Co-Ni compound Co3Ni (No. 194), (0001) facet / the study of a molecule's splitting in DFT (r2SCAN, on a path from the gas that only a learned potential relaxed) (remark: on (0001)) / barrier to splitting gaseous H2S in r2SCAN: 0.00 eV
nickel platinum germanide (NiPtGe3) (No. 164), (0001) facet / r2SCAN meta-GGA (remark: on (0001), next to Ge) / barrier to splitting gaseous H2S in r2SCAN: 0.11 eV / barrier to splitting adsorbed H2S in r2SCAN: 0.30 eV / transition-state energy for splitting H2S in r2SCAN: 0.11 eV / energy of H2S's fragments side by side in r2SCAN: -0.92 eV
Pt3AsTe5(0001) surface (No. 157) / r2SCAN meta-GGA (remark: on the AsTe2 side of (0001), S next to Te, H to As) / barrier to splitting gaseous H2S in r2SCAN: 0.65 eV / barrier to splitting adsorbed H2S in r2SCAN: 0.75 eV / transition-state energy for splitting H2S in r2SCAN: 0.65 eV / energy of H2S's fragments side by side in r2SCAN: 0.48 eV
Pd3As2P4 (Pbca), (100) surface / r2SCAN meta-GGA (remark: on (100), with the saddle 0.23 eV below the gas) / barrier to splitting gaseous H2S in r2SCAN: 0.00 eV
Ni-Ir-Sn compound NiIrSn (No. 194), (11-20) facet / r2SCAN meta-GGA (remark: on (11−20), with the saddle 0.51 eV below the gas) / barrier to splitting gaseous H2S in r2SCAN: 0.00 eV
Pd5RhTe4 (C2), (110) surface / the study of a molecule's splitting in DFT (r2SCAN, on a path from the gas that only a learned potential relaxed) (remark: on the PdRhTe2 side of (110)) / barrier to splitting gaseous H2S in r2SCAN: 0.00 eV
NiBe3 (Pmma), (100) surface / r2SCAN meta-GGA (remark: on the second side of (100), with the saddle 0.18 eV below the gas) / barrier to splitting gaseous H2S in r2SCAN: 0.00 eV
Mg2Pt3Bi (P4/nmm), (001) surface / r2SCAN meta-GGA (remark: on (001), S nearest to Bi, H to Pt) / barrier to splitting gaseous H2S in r2SCAN: 0.78 eV / barrier to splitting adsorbed H2S in r2SCAN: 0.89 eV / transition-state energy for splitting H2S in r2SCAN: 0.78 eV
NiPb (P4/nmm), (001) surface / r2SCAN meta-GGA (remark: on (001), next to Pb) / barrier to splitting gaseous H2S in r2SCAN: 1.25 eV / barrier to splitting adsorbed H2S in r2SCAN: 1.37 eV / transition-state energy for splitting H2S in r2SCAN: 1.25 eV / energy of H2S's fragments side by side in r2SCAN: 1.12 eV
Mn-Pd-Cu-Pb compound Mn3Pd5CuPb (No. 12), (001) facet / r2SCAN meta-GGA (remark: on (001), S next to Cu, H to Cu and Pd) / barrier to splitting gaseous H2S in r2SCAN: 0.26 eV / barrier to splitting adsorbed H2S in r2SCAN: 0.43 eV / transition-state energy for splitting H2S in r2SCAN: 0.26 eV
magnesium palladium telluride (MgPd5Te) (No. 123), (001) facet / r2SCAN meta-GGA (remark: on (001), with the saddle 0.13 eV below the gas) / barrier to splitting gaseous H2S in r2SCAN: 0.00 eV
zirconium nickel phosphide (ZrNi3P3) (No. 139), (001) facet / r2SCAN meta-GGA (remark: on (001), nearest to P) / barrier to splitting gaseous H2S in r2SCAN: 0.07 eV / barrier to splitting adsorbed H2S in r2SCAN: 0.22 eV / transition-state energy for splitting H2S in r2SCAN: 0.07 eV